With ωB97M-V//ωB97X-D3(BJ), we obtain for TaF5⁺ → F⁺ + TaF4 in the gas phase (remark: not checked against measurements) a dissociation energy at 0 K of 10.04 eV.
Calculations on the gas-phase dissociation SrCp2⁻ → SrCp⁻ + Cp with ωB97M-V//ωB97X-D3(BJ) (remark: not checked against measurements) yield a dissociation energy at 0 K of 3.28 eV.
With ωB97M-V//ωB97X-D3(BJ), we obtain for RuH(PF3)2⁺ → H⁺ + Ru(PF3)2 in the gas phase (remark: not checked against measurements; a ground state's spin is unsure) a dissociation energy at 0 K of 9.13 eV.
Calculations on the gas-phase dissociation InMe2(OPh)⁺ → InMe(OPh) + CH3⁺ with ωB97M-V//ωB97X-D3(BJ) (remark: not checked against measurements) yield a dissociation energy at 0 K of 5.34 eV.
Calculations on the gas-phase dissociation MoMe3⁻ → MoMe2 + CH3⁻ with ωB97M-V//ωB97X-D3(BJ) (remark: not checked against measurements; a ground state's spin is unsure) yield a dissociation energy at 0 K of 2.81 eV.
With ωB97M-V//ωB97X-D3(BJ), we obtain for the gas-phase dissociation Mo(CO)4(CNMe)⁺ → Mo(CO)3(CNMe)⁺ + CO (CNMe: methyl isocyanide) (remark: not checked against measurements; far from the other functionals) a dissociation energy at 0 K of 1.37 eV.
Calculations on the gas-phase dissociation Ga(C5Me5)Me⁺ → GaMe⁺ + C5Me5 with ωB97M-V//ωB97X-D3(BJ) (remark: not checked against measurements) yield a dissociation energy at 0 K of 4.00 eV.
With ωB97M-V//ωB97X-D3(BJ), we obtain for gas-phase elimination of an atomic bromine anion from SiHBr3⁻ to leave SiHBr2 (remark: not checked against measurements) a dissociation energy at 0 K of 1.54 eV.
With ωB97M-V//ωB97X-D3(BJ), we obtain for the breakup of free TaCl5(CO)⁺ into the CO⁺ fragment ion and its neutral partner TaCl5 (remark: not checked against measurements) a dissociation energy at 0 K of 4.51 eV.
Calculations on MoH(CO)⁺ → MoH⁺ + CO (gas phase) with ωB97M-V//ωB97X-D3(BJ) (remark: not checked against measurements) yield a dissociation energy at 0 K of 1.34 eV.
With ωB97M-V//ωB97X-D3(BJ), we obtain for the breakup of free SbH2(SiH3)⁺ into the SiH3⁺ fragment ion and its neutral partner SbH2 (remark: not checked against measurements) a dissociation energy at 0 K of 1.90 eV.
With ωB97M-V//ωB97X-D3(BJ), we obtain for the gas-phase dissociation InMe2(hfac)⁺ → InMe2 + hfac⁺ (rearranged) (hfac: hexafluoroacetylacetonato) (remark: not checked against measurements) a dissociation energy at 0 K of 5.56 eV.
With ωB97M-V//ωB97X-D3(BJ), we obtain for the gas-phase dissociation TiCl(OMe)2⁺ → Ti(OMe)2⁺ + Cl (remark: not checked against measurements) a dissociation energy at 0 K of 3.73 eV.
With ωB97M-V//ωB97X-D3(BJ), we obtain for the gas-phase dissociation InMe(AsH3)⁻ → InMe⁻ + AsH3 (remark: not checked against measurements; more diffuse functions might bind the anion more) a dissociation energy at 0 K of 0.08 eV.
Calculations on the dissociation of gas-phase SiHI2⁺ into SiHI⁺ and I with ωB97M-V//ωB97X-D3(BJ) (remark: not checked against measurements) yield a dissociation energy at 0 K of 3.19 eV.
With ωB97M-V//ωB97X-D3(BJ), we obtain for the breakup of free SnH(NH2)2⁺ into the NH2⁺ fragment ion and its neutral partner SnH(NH2) (remark: not checked against measurements) a dissociation energy at 0 K of 6.07 eV.
Calculations on the gas-phase dissociation Rh(acac)(C2H4)2⁻ → Rh(acac)(C2H4)⁻ + C2H4 (acac: acetylacetonato) with ωB97M-V//ωB97X-D3(BJ) (remark: not checked against measurements) yield a dissociation energy at 0 K of 0.93 eV.
With ωB97M-V//ωB97X-D3(BJ), we obtain for the gas-phase dissociation RuCpH⁺ → RuCp⁺ + H (remark: not checked against measurements) a dissociation energy at 0 K of 1.79 eV.
Calculations on the gas-phase dissociation Nb(O)Me2⁺ → Nb(O)Me⁺ + CH3 with ωB97M-V//ωB97X-D3(BJ) (remark: not checked against measurements) yield a dissociation energy at 0 K of 2.87 eV.
Calculations on the gas-phase dissociation HfCpH2⁻ → HfCpH⁻ + H with ωB97M-V//ωB97X-D3(BJ) (remark: not checked against measurements; a ground state's spin is unsure) yield a dissociation energy at 0 K of 3.18 eV.
With ωB97M-V//ωB97X-D3(BJ), we obtain for the gas-phase dissociation Cr(CO)4⁺ → Cr(CO)3 + CO⁺ (remark: not checked against measurements; the double hybrid and the other functionals disagree; far from the other functionals; a ground state's spin is unsure) a dissociation energy at 0 K of 9.22 eV.
With ωB97M-V//ωB97X-D3(BJ), we obtain for the gas-phase dissociation AlMe2Et⁺ → AlMeEt + CH3⁺ (remark: not checked against measurements) a dissociation energy at 0 K of 5.02 eV.
With ωB97M-V//ωB97X-D3(BJ), we obtain for the gas-phase dissociation GaMe(NH3)⁺ → Ga(NH3)⁺ + CH3 (remark: not checked against measurements) a dissociation energy at 0 K of 0.89 eV.
With ωB97M-V//ωB97X-D3(BJ), we obtain for the gas-phase dissociation GeMe(vinyl)⁺ → Ge(vinyl)⁺ + CH3 (remark: not checked against measurements) a dissociation energy at 0 K of 1.68 eV.